{"compound": "ScZrGa4", "space_group": "F-43m", "method": "r2SCAN-L", "formation energy per atom [eV/atom]": -0.5}